DFT results

Crystal  Case  Functional  Remark  Arrhenius activation energy for reaction from the adsorbed state (250 °C) [eV]  log10 of the rate constant from the adsorbed state in s⁻¹ at 250 °C  log10 of the reaction probability at 250 °C
amorphous HfO$_{2}$ surface with an OH density of 6.7 nm⁻²  reaction O-H* + HfCl4 → O-HfCl3* + HCl at a full inhibitor layer of benzotriazole (bound by benzotriazole + OH* → C6H4N3* + H2O; 4.2 per nm²), less one molecule per cell,, 10 Pa gas pressure, 1.19 nm² cell  transition-state theory on rev-vdW-DF2//r2SCAN+rVV10  not checked against measurements; an unconfirmed saddle; one patch of a glass that a learned potential made; with estimated vibrations  1.11  2.4  -8.2